Simulation summary

PBEsol gives the L12 Al3Sc Σ5 (210)[001] symmetric tilt boundary with P replacing Al (0.89 solute atoms per nm²) (remark: not checked against measurements) a segregation energy from the same sort of site in bulk Al3Sc (negative if bound) (most stable site) of -0.88 eV.